First-principles data

VASP (HSE06 single points, Freysoldt) predicts that three-coordinated O vacancy next to the Al dopant in the HfO2 layer of a HfO2 (5 nm)/SiO2 (3.6 nm) stack has a binding energy E_bind of 1.26 eV, a memory window width of 3.62 V, a log₁₀(t_ret/s) of 6.73 and a base-10 logarithm of the erase time t_erase in s of -2.42.